DFT results

Q: What does DFT-PBE give for SnMgGeSiN4 (P1, No. 1) (remark: doubtful: the cell and its end members may not have kept one structure)?
A: The energy of mixing from Mg2GeSiN4 and Sn2GeSiN4 in the Pc structure is 127.5 meV/atom.